First-principles data

Calculations on a surface S atom (bonded to Ge, and to Si of the adsorbate; 0.1 Å above the adsorbate-free surface's top heavy atom) beside the adsorbed product of the step S-H* + SiH3(NiPr2) → S-SiH3* + HNiPr2 on dimerized Ge(100) (2×1) fully covered by SH/H pairs, one per dimer, with the SH groups in line along one side of the row (coverage 0.78 × 10¹⁴ cm⁻²) with r²SCAN on r²SCAN+rVV10 geometries (remark: the product may have lower forms) yield a Bader charge of S (ground state) of -1.07 e and a Bader charge of S (with the core hole, counting its charge) of -0.66 e.

Calculations on an In atom (bonded to 5 O and 1 H; to 6 O without the defect; 2.10 Å from the defect) at an O vacancy holding two H (charge +2; as one H on metal and a hydroxyl; the missing O was bonded to 3 In and 1 Ga; nearest metals Ga at 1.8 Å, In at 2.2 Å, In at 2.5 Å, In at 2.8 Å and In at 3.6 Å) in amorphous oxide with a metal composition of In:Ga:Zn = 10:1:1 with HSE06 on r²SCAN geometries (remark: such values missed their lab check, which had only other elements; a learned potential made the glass; includes a lasting rearrangement of the glass) yield a quadrupole coupling C_Q of ¹¹⁵In of -165 MHz.